Computed values

Cr (Im-3m), (110) surface, 10.1 Å film; PBE (remark: doubtful); mean nearest-neighbour distance 2.407 angstrom; slab thickness between the outermost nuclei 7.899 angstrom; shortest interatomic distance 2.393 angstrom
KMo3S3 (P63/m), (0001) surface, 4.4 Å film; LDA; mean nearest-neighbour distance 2.480 angstrom; slab thickness between the outermost nuclei 2.108 angstrom; shortest interatomic distance 2.382 angstrom
In5P3Sb2 (Imm2), (100) surface, 6.5 Å film; r2SCAN; mean nearest-neighbour distance 2.601 angstrom; slab thickness between the outermost nuclei 5.229 angstrom; shortest interatomic distance 2.526 angstrom
tetragonal Sr₂TiSnO₆(100) surface (I4/m), 8.5 Å film; PBE; mean nearest-neighbour distance 2.057 angstrom; slab thickness between the outermost nuclei 7.915 angstrom; shortest interatomic distance 1.765 angstrom
GeSiCSn (R3m), (11-20) surface, 3.7 Å film; PBEsol; mean nearest-neighbour distance 2.008 angstrom; slab thickness between the outermost nuclei 2.913 angstrom; shortest interatomic distance 1.793 angstrom
tetragonal LaOCl (P4/nmm), (100) surface, 6.2 Å film; PBE; mean nearest-neighbour distance 2.563 angstrom; slab thickness between the outermost nuclei 4.195 angstrom; shortest interatomic distance 2.285 angstrom
trigonal CdZn₃O₄(112̄0) surface (P3m1), 8.2 Å film; PBEsol; mean nearest-neighbour distance 1.947 angstrom; slab thickness between the outermost nuclei 7.260 angstrom; shortest interatomic distance 1.851 angstrom
tetragonal AgSn₂(110) surface (I4/mmm), 4.6 Å film; PBEsol; mean nearest-neighbour distance 2.850 angstrom; slab thickness between the outermost nuclei 2.362 angstrom; shortest interatomic distance 2.716 angstrom
rhombohedral Cd₂Hg₂ZnTe₅(112̄0) surface (R3m), 6.9 Å film; PBE; mean nearest-neighbour distance 2.770 angstrom; slab thickness between the outermost nuclei 5.125 angstrom; shortest interatomic distance 2.625 angstrom
K2MoCl6 (Fm-3m), (111) surface, 5.6 Å film; PBEsol; mean nearest-neighbour distance 2.554 angstrom; slab thickness between the outermost nuclei 2.740 angstrom; shortest interatomic distance 2.369 angstrom
orthorhombic BaAg₂SnS₄(010) surface (I222), 10.7 Å film; r2SCAN; mean nearest-neighbour distance 2.516 angstrom; slab thickness between the outermost nuclei 10.16 angstrom; shortest interatomic distance 2.395 angstrom
tetragonal TaVN(100) surface (P4/nmm), 4.6 Å film; PBE; mean nearest-neighbour distance 2.026 angstrom; slab thickness between the outermost nuclei 3.142 angstrom; shortest interatomic distance 1.946 angstrom
monoclinic YSc₄N₅(100) surface (C2/m), 13.9 Å film; PBEsol; mean nearest-neighbour distance 2.139 angstrom; slab thickness between the outermost nuclei 12.49 angstrom; shortest interatomic distance 2.003 angstrom
lithium thiogallate (LiGaS₂), (112̄0)-oriented slab, about 8 Å thick (on the ordered crystal's own axes), with Te for the outermost S; PBEsol; mean nearest-neighbour distance 2.289 angstrom; thickness d from the bottommost to the topmost atom 7.470 angstrom; shortest interatomic distance between a substituted site and the remainder of the film 2.438 angstrom
β-tin(II) telluride(001) surface, 18.9 Å film; PBEsol; mean nearest-neighbour distance 3.000 angstrom; slab thickness between the outermost nuclei 15.72 angstrom; shortest interatomic distance 2.953 angstrom
trigonal Si₃CGe₂(112̄0) surface (P3m1), 7.3 Å film; PBEsol; mean nearest-neighbour distance 2.143 angstrom; slab thickness between the outermost nuclei 6.844 angstrom; shortest interatomic distance 1.823 angstrom